Relaxed structures from a DFT study of a neutral Ga atom on Si's site in clean Si(001)-2×1, strained by +1.5% in its plane

They can include metastable forms and reference structures, such as a clean host or a free molecule. Learned potentials proposed many of the starting structures, and made any amorphous part.

A slab (GaH32Si223, net moment 1 μB), relaxed in r2SCAN+rVV10 with the first 64 atoms held:
256
Lattice="15.6054 0 0 0 15.6054 0 0 0 30" pbc="T T F"
H 1.144 1.951 6
H 2.758 1.951 6
H 5.045 1.951 6
H 6.659 1.951 6
H 8.946 1.951 6
H 10.56 1.951 6
H 12.848 1.951 6
H 14.462 1.951 6
H 1.144 5.852 6
H 2.758 5.852 6
H 5.045 5.852 6
H 6.659 5.852 6
H 8.946 5.852 6
H 10.56 5.852 6
H 12.848 5.852 6
H 14.462 5.852 6
H 1.144 9.753 6
H 2.758 9.753 6
H 5.045 9.753 6
H 6.659 9.753 6
H 8.946 9.753 6
H 10.56 9.753 6
H 12.848 9.753 6
H 14.462 9.753 6
H 1.144 13.655 6
H 2.758 13.655 6
H 5.045 13.655 6
H 6.659 13.655 6
H 8.946 13.655 6
H 10.56 13.655 6
H 12.848 13.655 6
H 14.462 13.655 6
Si 0 1.951 6.955
Si 3.901 1.951 6.955
Si 7.803 1.951 6.955
Si 11.704 1.951 6.955
Si 0 5.852 6.955
Si 3.901 5.852 6.955
Si 7.803 5.852 6.955
Si 11.704 5.852 6.955
Si 0 9.753 6.955
Si 3.901 9.753 6.955
Si 7.803 9.753 6.955
Si 11.704 9.753 6.955
Si 0 13.655 6.955
Si 3.901 13.655 6.955
Si 7.803 13.655 6.955
Si 11.704 13.655 6.955
Si 0 0 8.3
Si 3.901 0 8.3
Si 7.803 0 8.3
Si 11.704 0 8.3
Si 0 3.901 8.3
Si 3.901 3.901 8.3
Si 7.803 3.901 8.3
Si 11.704 3.901 8.3
Si 0 7.803 8.3
Si 3.901 7.803 8.3
Si 7.803 7.803 8.3
Si 11.704 7.803 8.3
Si 0 11.704 8.3
Si 3.901 11.704 8.3
Si 7.803 11.704 8.3
Si 11.704 11.704 8.3
Si 5.852 0.001 9.647
Si 9.753 0 9.639
Si 1.951 3.901 9.639
Si 5.852 3.902 9.647
Si 9.754 3.902 9.64
Si 13.655 3.901 9.646
Si 1.95 7.803 9.639
Si 5.852 7.802 9.647
Si 9.753 7.802 9.64
Si 13.655 7.803 9.646
Si 1.95 11.705 9.638
Si 5.853 11.704 9.647
Si 9.753 11.704 9.64
Si 13.656 11.706 9.644
Si 1.949 15.603 9.637
Si 13.656 15.604 9.644
Si 1.948 1.947 10.975
Si 13.657 1.948 10.988
Si 5.853 1.951 10.994
Si 9.753 1.951 10.98
Si 1.952 5.852 10.98
Si 5.854 5.852 10.995
Si 9.753 5.852 10.981
Si 13.654 5.852 10.992
Si 1.949 9.756 10.976
Si 5.853 9.753 10.994
Si 9.752 9.753 10.98
Si 13.656 9.757 10.988
Si 1.951 13.655 10.98
Si 5.853 13.655 10.993
Si 9.752 13.655 10.98
Si 13.654 13.655 10.993
Si 3.888 1.947 12.322
Si 11.701 1.948 12.323
Si 0.008 1.951 12.328
Si 7.811 1.956 12.334
Si 0.008 5.852 12.329
Si 3.894 5.852 12.331
Si 7.811 5.851 12.334
Si 11.697 5.853 12.33
Si 7.811 9.748 12.335
Si 0.007 9.754 12.328
Si 3.89 9.756 12.325
Si 11.7 9.757 12.323
Si 0.007 13.654 12.33
Si 3.894 13.656 12.331
Si 7.811 13.654 12.332
Si 11.694 13.656 12.331
Si 0.015 0.001 13.672
Si 3.895 0.001 13.674
Si 7.819 0.002 13.674
Si 11.694 0.002 13.674
Si 0.008 3.901 13.674
Si 3.883 3.892 13.663
Si 7.812 3.904 13.684
Si 11.689 3.894 13.664
Si 0.014 7.804 13.673
Si 3.894 7.809 13.669
Si 7.82 7.798 13.683
Si 11.696 7.812 13.666
Si 0.007 11.704 13.675
Si 3.887 11.704 13.673
Si 7.811 11.702 13.676
Si 11.685 11.704 13.673
Si 1.955 0.003 15.043
Si 5.859 0.004 14.995
Si 9.756 0.005 15.048
Si 13.659 0.002 14.99
Si 1.948 3.907 15.041
Si 5.833 3.907 14.985
Si 9.764 3.912 15.041
Si 13.647 3.905 14.987
Si 1.955 7.804 15.038
Si 5.85 7.79 14.992
Si 9.771 7.792 15.042
Si 13.657 7.802 14.989
Si 1.947 11.705 15.043
Si 5.847 11.698 14.995
Si 9.748 11.699 15.049
Si 13.646 11.703 14.991
Si 5.856 1.957 16.323
Si 13.654 1.954 16.321
Si 5.834 5.843 16.317
Si 13.661 5.853 16.328
Si 5.856 9.744 16.324
Si 13.649 9.752 16.324
Si 5.854 13.654 16.322
Si 13.654 13.655 16.321
Si 1.952 1.956 16.396
Si 9.748 1.96 16.399
Si 1.946 5.858 16.4
Si 9.772 5.851 16.394
Si 9.744 9.744 16.401
Si 1.951 9.753 16.395
Si 1.951 13.658 16.397
Si 9.751 13.655 16.399
Si 7.762 1.948 17.721
Si 3.944 1.958 17.702
Si 11.741 1.955 17.701
Si 15.565 1.959 17.7
Si 3.935 5.86 17.686
Ga 7.769 5.855 17.712
Si 11.747 5.856 17.69
Si 15.568 5.86 17.698
Si 3.941 9.749 17.701
Si 11.735 9.749 17.706
Si 7.759 9.757 17.722
Si 15.565 9.756 17.699
Si 3.943 13.658 17.703
Si 7.763 13.653 17.711
Si 11.743 13.656 17.703
Si 15.565 13.658 17.703
Si 3.931 0.006 19.044
Si 11.741 0.004 19.045
Si 15.524 0.008 19.04
Si 3.983 3.915 19.035
Si 11.782 3.905 19.044
Si 15.577 3.911 19.044
Si 15.521 7.809 19.044
Si 3.979 11.702 19.037
Si 11.785 11.705 19.044
Si 15.575 11.704 19.045
Si 7.718 15.601 19.043
Si 7.76 3.871 19.075
Si 3.936 7.802 19.052
Si 7.7 7.824 19.064
Si 11.724 7.798 19.055
Si 7.764 11.708 19.05
Si 1.917 0.005 20.264
Si 1.987 3.907 20.262
Si 9.783 3.885 20.273
Si 1.916 7.808 20.265
Si 9.698 7.812 20.269
Si 1.984 11.704 20.264
Si 9.784 11.683 20.268
Si 9.723 15.593 20.261
Si 5.819 0.007 20.509
Si 13.629 0.009 20.507
Si 5.871 3.905 20.511
Si 13.685 3.919 20.499
Si 5.821 7.828 20.525
Si 13.621 7.813 20.507
Si 5.87 11.698 20.508
Si 13.685 11.703 20.503
Si 9.773 1.914 21.601
Si 1.95 1.957 21.576
Si 9.744 5.845 21.575
Si 1.948 5.857 21.578
Si 9.766 9.743 21.601
Si 1.951 9.757 21.585
Si 9.767 13.644 21.57
Si 1.946 13.657 21.573
Si 5.796 1.965 21.895
Si 13.68 1.971 21.89
Si 5.84 5.864 21.901
Si 13.66 5.866 21.898
Si 5.83 9.766 21.925
Si 13.659 9.76 21.906
Si 5.81 13.654 21.885
Si 13.673 13.657 21.885
Si 0.129 1.858 23.118
Si 7.873 1.964 23.083
Si 3.757 2.063 23.142
Si 11.636 2.113 23.134
Si 3.773 5.764 23.122
Si 11.585 5.793 23.105
Si 0.119 5.964 23.121
Si 7.906 5.995 23.128
Si 0.121 9.657 23.123
Si 7.912 9.657 23.129
Si 3.768 9.875 23.143
Si 11.6 9.88 23.139
Si 3.758 13.559 23.128
Si 11.609 13.565 23.096
Si 7.885 13.693 23.077
Si 0.122 13.759 23.113
Si 2.882 0.008 23.857
Si 10.892 0.045 23.878
Si 0.996 3.914 23.853
Si 8.816 3.974 23.853
Si 2.893 7.816 23.855
Si 10.701 7.837 23.857
Si 0.992 11.709 23.856
Si 8.823 11.687 23.856
Si 8.598 0.03 24.198
Si 0.654 0.002 24.532
Si 3.218 3.921 24.545
Si 11.048 3.953 24.533
Si 0.667 7.81 24.538
Si 11.05 11.737 24.542
Si 8.471 7.825 24.561
Si 3.213 11.72 24.556

A slab (GaH32Si223), relaxed in r2SCAN+rVV10 with the first 64 atoms held:
256
Lattice="15.6054 0 0 0 15.6054 0 0 0 30" pbc="T T F"
H 1.144 1.951 6
H 2.758 1.951 6
H 5.045 1.951 6
H 6.659 1.951 6
H 8.946 1.951 6
H 10.56 1.951 6
H 12.848 1.951 6
H 14.462 1.951 6
H 1.144 5.852 6
H 2.758 5.852 6
H 5.045 5.852 6
H 6.659 5.852 6
H 8.946 5.852 6
H 10.56 5.852 6
H 12.848 5.852 6
H 14.462 5.852 6
H 1.144 9.753 6
H 2.758 9.753 6
H 5.045 9.753 6
H 6.659 9.753 6
H 8.946 9.753 6
H 10.56 9.753 6
H 12.848 9.753 6
H 14.462 9.753 6
H 1.144 13.655 6
H 2.758 13.655 6
H 5.045 13.655 6
H 6.659 13.655 6
H 8.946 13.655 6
H 10.56 13.655 6
H 12.848 13.655 6
H 14.462 13.655 6
Si 0 1.951 6.955
Si 3.901 1.951 6.955
Si 7.803 1.951 6.955
Si 11.704 1.951 6.955
Si 0 5.852 6.955
Si 3.901 5.852 6.955
Si 7.803 5.852 6.955
Si 11.704 5.852 6.955
Si 0 9.753 6.955
Si 3.901 9.753 6.955
Si 7.803 9.753 6.955
Si 11.704 9.753 6.955
Si 0 13.655 6.955
Si 3.901 13.655 6.955
Si 7.803 13.655 6.955
Si 11.704 13.655 6.955
Si 0 0 8.3
Si 3.901 0 8.3
Si 7.803 0 8.3
Si 11.704 0 8.3
Si 0 3.901 8.3
Si 3.901 3.901 8.3
Si 7.803 3.901 8.3
Si 11.704 3.901 8.3
Si 0 7.803 8.3
Si 3.901 7.803 8.3
Si 7.803 7.803 8.3
Si 11.704 7.803 8.3
Si 0 11.704 8.3
Si 3.901 11.704 8.3
Si 7.803 11.704 8.3
Si 11.704 11.704 8.3
Si 1.951 0 9.639
Si 5.852 0.001 9.647
Si 9.754 -0.001 9.64
Si 13.655 0 9.646
Si 1.951 3.903 9.639
Si 5.847 3.901 9.642
Si 9.758 3.9 9.635
Si 13.654 3.903 9.647
Si 1.951 7.803 9.64
Si 9.752 7.802 9.645
Si 13.654 7.803 9.647
Si 1.951 11.703 9.639
Si 5.847 11.706 9.642
Si 9.757 11.704 9.636
Si 13.654 11.702 9.647
Si 5.853 7.803 9.652
Si 1.952 1.952 10.979
Si 5.854 1.952 10.992
Si 9.753 1.951 10.979
Si 13.655 1.951 10.992
Si 5.861 5.843 10.992
Si 9.745 5.841 10.978
Si 1.954 5.853 10.983
Si 13.652 5.852 10.996
Si 1.954 9.753 10.982
Si 5.861 9.765 10.991
Si 9.744 9.762 10.98
Si 13.651 9.752 10.996
Si 1.952 13.654 10.979
Si 5.854 13.655 10.992
Si 9.752 13.653 10.979
Si 13.654 13.654 10.993
Si 7.811 1.942 12.334
Si 0.009 1.951 12.329
Si 3.895 1.953 12.329
Si 11.696 1.952 12.329
Si 7.81 5.831 12.324
Si 0.008 5.854 12.329
Si 3.9 5.858 12.33
Si 11.69 5.858 12.33
Si 3.9 9.75 12.329
Si 11.689 9.748 12.331
Si 0.007 9.751 12.329
Si 7.807 9.774 12.324
Si 0.008 13.654 12.329
Si 3.895 13.654 12.329
Si 7.811 13.663 12.334
Si 11.695 13.653 12.329
Si 0.009 0 13.672
Si 3.887 0.001 13.67
Si 7.812 0 13.672
Si 11.688 0 13.67
Si 0.018 3.902 13.672
Si 3.896 3.906 13.672
Si 7.821 3.894 13.657
Si 11.695 3.905 13.672
Si 0.009 7.802 13.677
Si 3.876 7.804 13.687
Ga 7.818 7.802 13.677
Si 11.696 7.802 13.689
Si 0.017 11.703 13.672
Si 3.896 11.702 13.672
Si 7.82 11.71 13.657
Si 11.694 11.701 13.672
Si 1.948 0.001 15.041
Si 5.848 0 14.989
Si 9.75 0 15.043
Si 13.65 0 14.988
Si 1.958 3.903 15.041
Si 5.864 3.908 14.986
Si 9.756 3.907 15.04
Si 13.661 3.903 14.987
Si 1.938 7.803 15.039
Si 5.822 7.804 14.994
Si 13.658 7.803 14.986
Si 1.957 11.704 15.041
Si 5.862 11.699 14.986
Si 9.755 11.697 15.04
Si 13.66 11.703 14.988
Si 9.774 7.802 15.054
Si 5.853 1.955 16.316
Si 13.656 1.951 16.319
Si 5.843 5.86 16.319
Si 13.657 5.853 16.322
Si 5.843 9.747 16.319
Si 13.657 9.753 16.321
Si 5.853 13.652 16.316
Si 13.656 13.654 16.319
Si 1.952 1.952 16.396
Si 9.756 1.954 16.392
Si 1.953 5.853 16.397
Si 9.771 5.859 16.399
Si 9.771 9.746 16.399
Si 1.953 9.754 16.397
Si 1.952 13.655 16.396
Si 9.756 13.651 16.392
Si 3.944 1.952 17.7
Si 7.765 1.953 17.697
Si 11.746 1.952 17.701
Si 15.567 1.951 17.7
Si 3.941 5.844 17.706
Si 11.75 5.842 17.709
Si 7.767 5.857 17.688
Si 15.568 5.852 17.7
Si 7.766 9.75 17.687
Si 3.941 9.762 17.706
Si 11.75 9.763 17.709
Si 15.567 9.755 17.7
Si 3.943 13.654 17.7
Si 7.765 13.654 17.697
Si 11.745 13.654 17.701
Si 15.567 13.657 17.7
Si 3.989 0.001 19.039
Si 7.773 0.001 19.041
Si 11.792 0 19.04
Si 15.574 0.001 19.046
Si 7.721 3.907 19.033
Si 15.521 3.901 19.042
Si 3.991 7.803 19.038
Si 7.774 7.803 19.038
Si 11.793 7.803 19.038
Si 15.575 7.803 19.045
Si 7.721 11.699 19.033
Si 15.522 11.706 19.042
Si 3.932 3.898 19.051
Si 11.745 3.896 19.053
Si 3.932 11.708 19.051
Si 11.745 11.708 19.053
Si 1.988 0 20.258
Si 9.79 0.001 20.257
Si 1.914 3.899 20.262
Si 9.72 3.902 20.255
Si 1.99 7.804 20.257
Si 9.791 7.802 20.254
Si 1.914 11.708 20.262
Si 9.72 11.703 20.256
Si 5.885 0.001 20.505
Si 13.687 0.001 20.509
Si 5.827 3.903 20.504
Si 13.63 3.898 20.513
Si 5.887 7.803 20.502
Si 13.687 7.803 20.507
Si 5.827 11.704 20.504
Si 13.63 11.708 20.514
Si 1.951 1.949 21.575
Si 9.754 1.951 21.57
Si 1.953 5.852 21.571
Si 9.756 5.852 21.568
Si 1.953 9.755 21.571
Si 9.757 9.752 21.57
Si 1.951 13.658 21.575
Si 9.755 13.654 21.569
Si 13.658 1.949 21.904
Si 5.857 1.952 21.895
Si 5.857 5.854 21.896
Si 13.657 5.852 21.9
Si 5.856 9.753 21.895
Si 13.658 9.754 21.9
Si 5.857 13.655 21.896
Si 13.659 13.658 21.905
Si 3.786 1.851 23.11
Si 11.584 1.851 23.112
Si 0.123 2.051 23.118
Si 7.926 2.056 23.112
Si 0.124 5.752 23.113
Si 7.928 5.752 23.11
Si 3.786 5.953 23.11
Si 11.584 5.956 23.111
Si 3.785 9.652 23.11
Si 11.585 9.65 23.112
Si 0.125 9.855 23.113
Si 7.927 9.856 23.11
Si 0.124 13.556 23.119
Si 7.926 13.555 23.11
Si 3.785 13.754 23.11
Si 11.584 13.755 23.111
Si 1.003 0.001 23.846
Si 8.802 0.003 23.838
Si 2.908 3.903 23.84
Si 10.705 3.904 23.839
Si 1.005 7.803 23.841
Si 8.807 7.805 23.838
Si 2.907 11.703 23.84
Si 10.707 11.702 23.839
Si 3.232 0 24.516
Si 11.028 0 24.518
Si 0.681 3.903 24.522
Si 8.479 3.904 24.525
Si 3.231 7.803 24.521
Si 11.032 7.803 24.526
Si 0.681 11.704 24.524
Si 8.48 11.706 24.521

A slab (GaH32Si223), relaxed in r2SCAN+rVV10 with the first 64 atoms held:
256
Lattice="15.6054 0 0 0 15.6054 0 0 0 30" pbc="T T F"
H 1.144 1.951 6
H 2.758 1.951 6
H 5.045 1.951 6
H 6.659 1.951 6
H 8.946 1.951 6
H 10.56 1.951 6
H 12.848 1.951 6
H 14.462 1.951 6
H 1.144 5.852 6
H 2.758 5.852 6
H 5.045 5.852 6
H 6.659 5.852 6
H 8.946 5.852 6
H 10.56 5.852 6
H 12.848 5.852 6
H 14.462 5.852 6
H 1.144 9.753 6
H 2.758 9.753 6
H 5.045 9.753 6
H 6.659 9.753 6
H 8.946 9.753 6
H 10.56 9.753 6
H 12.848 9.753 6
H 14.462 9.753 6
H 1.144 13.655 6
H 2.758 13.655 6
H 5.045 13.655 6
H 6.659 13.655 6
H 8.946 13.655 6
H 10.56 13.655 6
H 12.848 13.655 6
H 14.462 13.655 6
Si 0 1.951 6.955
Si 3.901 1.951 6.955
Si 7.803 1.951 6.955
Si 11.704 1.951 6.955
Si 0 5.852 6.955
Si 3.901 5.852 6.955
Si 7.803 5.852 6.955
Si 11.704 5.852 6.955
Si 0 9.753 6.955
Si 3.901 9.753 6.955
Si 7.803 9.753 6.955
Si 11.704 9.753 6.955
Si 0 13.655 6.955
Si 3.901 13.655 6.955
Si 7.803 13.655 6.955
Si 11.704 13.655 6.955
Si 0 0 8.3
Si 3.901 0 8.3
Si 7.803 0 8.3
Si 11.704 0 8.3
Si 0 3.901 8.3
Si 3.901 3.901 8.3
Si 7.803 3.901 8.3
Si 11.704 3.901 8.3
Si 0 7.803 8.3
Si 3.901 7.803 8.3
Si 7.803 7.803 8.3
Si 11.704 7.803 8.3
Si 0 11.704 8.3
Si 3.901 11.704 8.3
Si 7.803 11.704 8.3
Si 11.704 11.704 8.3
Si 1.951 0 9.639
Si 5.851 0.001 9.647
Si 9.754 -0.001 9.64
Si 13.655 0 9.647
Si 1.951 3.903 9.639
Si 5.848 3.901 9.642
Si 9.759 3.9 9.635
Si 13.654 3.903 9.647
Si 1.951 7.803 9.64
Si 9.751 7.802 9.645
Si 13.654 7.803 9.647
Si 1.951 11.703 9.639
Si 5.847 11.706 9.642
Si 9.758 11.704 9.636
Si 13.654 11.702 9.647
Si 5.853 7.803 9.652
Si 1.952 1.952 10.979
Si 5.854 1.952 10.992
Si 9.752 1.951 10.979
Si 13.655 1.951 10.992
Si 5.861 5.843 10.992
Si 9.745 5.841 10.978
Si 1.954 5.853 10.983
Si 13.652 5.852 10.996
Si 1.953 9.753 10.982
Si 5.861 9.765 10.991
Si 9.744 9.762 10.98
Si 13.651 9.752 10.996
Si 1.952 13.654 10.979
Si 5.854 13.655 10.992
Si 9.752 13.653 10.979
Si 13.654 13.654 10.992
Si 7.812 1.942 12.334
Si 0.009 1.952 12.329
Si 3.895 1.953 12.329
Si 11.696 1.952 12.329
Si 7.81 5.831 12.324
Si 0.008 5.853 12.329
Si 3.9 5.858 12.33
Si 11.69 5.858 12.33
Si 3.899 9.749 12.329
Si 11.689 9.748 12.331
Si 0.008 9.752 12.329
Si 7.808 9.774 12.324
Si 0.008 13.653 12.329
Si 3.895 13.655 12.329
Si 7.81 13.662 12.334
Si 11.696 13.654 12.33
Si 0.017 0 13.671
Si 3.895 0.001 13.672
Si 7.82 0 13.671
Si 11.696 0 13.672
Si 0.01 3.902 13.673
Si 3.888 3.905 13.671
Si 7.813 3.894 13.658
Si 11.687 3.904 13.671
Si 0.017 7.802 13.676
Si 3.884 7.804 13.688
Ga 7.828 7.802 13.677
Si 11.705 7.802 13.69
Si 0.009 11.702 13.673
Si 3.888 11.702 13.671
Si 7.812 11.711 13.658
Si 11.686 11.701 13.671
Si 1.957 0 15.041
Si 5.859 0.001 14.99
Si 9.759 0 15.043
Si 13.661 0 14.988
Si 1.949 3.903 15.041
Si 5.852 3.907 14.986
Si 9.747 3.907 15.04
Si 13.65 3.902 14.987
Si 1.947 7.803 15.039
Si 5.834 7.804 14.993
Si 13.669 7.803 14.986
Si 1.948 11.704 15.041
Si 5.851 11.699 14.986
Si 9.746 11.698 15.04
Si 13.649 11.703 14.987
Si 9.784 7.802 15.055
Si 5.853 1.955 16.316
Si 13.656 1.951 16.319
Si 5.843 5.86 16.318
Si 13.656 5.852 16.321
Si 5.842 9.747 16.32
Si 13.656 9.753 16.321
Si 5.853 13.652 16.316
Si 13.656 13.654 16.319
Si 1.952 1.952 16.396
Si 9.756 1.954 16.392
Si 1.953 5.853 16.398
Si 9.771 5.858 16.399
Si 9.771 9.747 16.399
Si 1.953 9.754 16.397
Si 1.952 13.655 16.395
Si 9.756 13.65 16.392
Si 3.944 1.95 17.701
Si 7.765 1.954 17.698
Si 11.746 1.951 17.701
Si 15.567 1.952 17.7
Si 3.941 5.845 17.706
Si 11.751 5.843 17.709
Si 7.765 5.855 17.687
Si 15.567 5.85 17.7
Si 3.94 9.761 17.707
Si 7.766 9.751 17.687
Si 11.749 9.762 17.709
Si 15.567 9.757 17.7
Si 3.944 13.655 17.7
Si 7.765 13.652 17.698
Si 11.746 13.655 17.701
Si 15.566 13.655 17.7
Si 3.936 0 19.044
Si 7.72 0 19.036
Si 11.739 0 19.045
Si 15.521 0 19.04
Si 3.985 3.898 19.047
Si 7.773 3.907 19.038
Si 11.798 3.896 19.048
Si 15.574 3.901 19.048
Si 3.937 7.803 19.043
Si 7.72 7.803 19.032
Si 11.739 7.803 19.043
Si 15.522 7.803 19.039
Si 3.986 11.709 19.047
Si 7.774 11.699 19.038
Si 11.798 11.709 19.048
Si 15.575 11.706 19.048
Si 1.917 0 20.258
Si 9.719 0 20.257
Si 1.985 3.9 20.263
Si 9.791 3.903 20.256
Si 1.918 7.803 20.255
Si 9.719 7.802 20.253
Si 1.986 11.708 20.263
Si 9.791 11.703 20.256
Si 5.826 0 20.505
Si 13.627 0 20.509
Si 5.887 3.903 20.504
Si 13.691 3.899 20.515
Si 5.827 7.803 20.503
Si 13.626 7.803 20.506
Si 5.887 11.703 20.504
Si 13.69 11.708 20.514
Si 1.95 1.948 21.574
Si 9.755 1.952 21.569
Si 1.951 5.854 21.572
Si 9.755 5.853 21.569
Si 1.952 9.753 21.571
Si 9.756 9.752 21.569
Si 1.952 13.659 21.576
Si 9.756 13.654 21.571
Si 13.658 1.948 21.905
Si 5.858 1.952 21.896
Si 5.857 5.854 21.896
Si 13.657 5.854 21.9
Si 5.856 9.752 21.896
Si 13.658 9.753 21.9
Si 5.857 13.654 21.896
Si 13.659 13.658 21.904
Si 0.123 1.85 23.118
Si 7.928 1.851 23.111
Si 3.786 2.049 23.109
Si 11.584 2.053 23.112
Si 3.785 5.752 23.109
Si 11.584 5.751 23.111
Si 0.122 5.958 23.115
Si 7.927 5.957 23.112
Si 0.124 9.651 23.113
Si 7.927 9.651 23.11
Si 3.784 9.852 23.109
Si 11.585 9.854 23.111
Si 3.787 13.551 23.112
Si 11.585 13.554 23.113
Si 0.123 13.758 23.119
Si 7.926 13.756 23.112
Si 10.707 0.001 23.839
Si 1 3.905 23.841
Si 8.806 3.905 23.838
Si 2.904 7.802 23.84
Si 10.704 7.803 23.84
Si 1.004 11.704 23.84
Si 8.804 11.703 23.838
Si 2.913 15.603 23.841
Si 0.687 0.001 24.522
Si 8.481 0.001 24.52
Si 3.227 3.901 24.512
Si 11.031 3.903 24.524
Si 0.678 7.805 24.529
Si 8.478 7.804 24.528
Si 3.23 11.701 24.521
Si 11.029 11.703 24.52
